Simulation summary

With HSE06, we obtain for trigonal CsCo$_{4}$Cl$_{8}$ (P3) a largest magnitude of the magnetisation integrated over one Co-centred atomic sphere of 2.58 μB.

Calculations on monoclinic Sr$_{2}$Ca$_{2}$Mn$_{3}$TiO$_{12}$ (Pm) with HSE06 yield a largest magnitude of the magnetisation integrated over one Mn-centred atomic sphere of 2.56 μB.